[r2SCAN] Pt2Cu3 (space group R-3m), +2.4% biaxial strain in the (0001) plane: lattice constant a = 2.757 Å, lattice constant c = 31.00 Å, density = 14.18 g/cm³, mean distance to the nearest neighbour = 2.575 Å, shortest distance from Pt to its first shell of neighbours = 2.636 Å, longest distance from Pt to its first shell of neighbours = 2.757 Å
[r2SCAN] CuHg₂GaSe₄ (space group I-4, #82): lattice constant a = 5.928 Å, lattice constant c = 11.55 Å, density = 6.956 g/cm³, mean distance to the nearest neighbour = 2.478 Å, mean distance from Se to its 4 nearest neighbours = 2.552 Å
[r2SCAN] epsilon-TaN (space group P-62m, #189), under 8 GPa: lattice constant a = 5.158 Å, lattice constant c = 2.889 Å, density = 14.59 g/cm³, mean distance to the nearest neighbour = 2.068 Å, shortest distance from Ta to its first shell of neighbours = 2.029 Å, longest distance from Ta to its first shell of neighbours = 2.146 Å; vs experiment: TaN (ε, hexagonal, P-62m) at ambient pressure: a = 5.191, c = 2.906 Å, density = 14.3 g/cm³
[r2SCAN] Hf₂RuAl₃ (space group R-3m, #166): lattice constant a = 5.223 Å, lattice constant c = 12.70 Å, density = 8.954 g/cm³, mean distance to the nearest neighbour = 2.733 Å
[r2SCAN+D3(BJ)] ordered Zr₂PSe₁.₅S₀.₅ (space group Pm, #6), ε_[100] = -1.5%, uniaxial: lattice constant a = 6.336 Å, lattice constant b = 3.730 Å, lattice constant c = 9.420 Å, density = 5.315 g/cm³, mean distance to the nearest neighbour = 2.617 Å, shortest distance from P to its first shell of neighbours = 2.614 Å
[r2SCAN] Pb₄SnS₄Se (space group R-3m, #166), biaxially strained by +2% in the (0001) plane: lattice constant a = 4.315 Å, lattice constant c = 50.74 Å, density = 7.030 g/cm³, mean distance to the nearest neighbour = 2.998 Å, shortest distance from Se to its first shell of neighbours = 3.081 Å, longest distance from Se to its first shell of neighbours = 3.081 Å
[HSE06] LiAg₂AlF₆ (space group Fm-3m, #225): lattice constant a = 7.709 Å, density = 5.272 g/cm³, mean distance to the nearest neighbour = 2.020 Å
[r2SCAN] ordered CaCuP₀.₅As₀.₅ (space group P-6m2, #187), ε_[1-100] = -1.6%, uniaxial: lattice constant a = 4.041 Å, lattice constant c = 7.957 Å, density = 4.577 g/cm³, mean distance to the nearest neighbour = 2.566 Å, shortest distance from P to its first shell of neighbours = 2.329 Å, longest distance from P to its first shell of neighbours = 2.352 Å
[r2SCAN] B4P2AsSb (space group Pmm2), at 5 GPa: lattice constant a = 3.331 Å, lattice constant b = 6.672 Å, lattice constant c = 4.742 Å, density = 4.757 g/cm³, mean distance to the nearest neighbour = 2.008 Å, shortest distance from P to its first shell of neighbours = 1.969 Å
[r2SCAN] Nb₅Sn (space group P2/m, #10): lattice constant a = 4.621 Å, lattice constant b = 3.481 Å, lattice constant c = 7.280 Å, density = 8.720 g/cm³, mean distance to the nearest neighbour = 2.846 Å, mean distance from Sn to its 14 nearest neighbours = 3.092 Å
[r2SCAN+D3(BJ)] Sn3PtS6Se2 (space group P3m1): lattice constant a = 3.669 Å, lattice constant c = 23.51 Å, density = 5.461 g/cm³, mean distance to the nearest neighbour = 2.549 Å, shortest distance from Sn to its first shell of neighbours = 2.568 Å, longest distance from Sn to its first shell of neighbours = 2.663 Å
[PBEsol] ordered In₀.₅Ga₀.₅S (space group C2/c, #15): lattice constant a = 9.791 Å, lattice constant b = 7.958 Å, lattice constant c = 5.983 Å, density = 4.436 g/cm³, mean distance to the nearest neighbour = 2.454 Å, β of the conventional cell = 127.0 °
[r2SCAN] hexagonal Li₃P (remark: doubtful): lattice constant a = 4.214 Å, mean distance to the nearest neighbour = 2.466 Å, shortest distance from P to its first shell of neighbours = 2.433 Å, longest distance from P to its first shell of neighbours = 2.735 Å; vs experiment: a = 4.27, c = 7.6 Å (DO18)
[PBEsol] ScCu4Zn (space group F-43m): lattice constant a = 6.835 Å, density = 7.584 g/cm³, mean distance to the nearest neighbour = 2.549 Å
[r2SCAN] anatase-type ZrO₂ (space group I4₁/amd, #141), biaxially strained by +1.2% in the (110) plane: lattice constant a = 4.008 Å, lattice constant c = 10.84 Å, density = 4.701 g/cm³, mean distance to the nearest neighbour = 2.076 Å, shortest distance from O to its first shell of neighbours = 2.076 Å, longest distance from O to its first shell of neighbours = 2.168 Å; vs experiment: unstrained ZrO2 (phase not stated): density = 5.9 g/cm³
[r2SCAN] Ti3GaB (space group Pm-3m): lattice constant a = 4.233 Å, density = 4.907 g/cm³, mean distance to the nearest neighbour = 2.292 Å